{"formula": "NaLiZnCl4", "sg": "Pna2_1", "xc": "r2SCAN+rVV10", "magnetization M [Bohr magnetons per atom]": 0.0}
{"formula": "rubidium sulfide", "sg": "Pnma", "xc": "r2SCAN+rVV10", "magnetization M [Bohr magnetons per atom]": 0.0}
{"formula": "Zr3BeC3", "sg": "R3m", "xc": "DFT-PBE", "ΔHf [eV/atom]": -0.7}
{"formula": "Rb2TlPb3F9", "sg": "P31m", "xc": "DFT-r2SCAN", "ΔHf [eV/atom]": -2.5}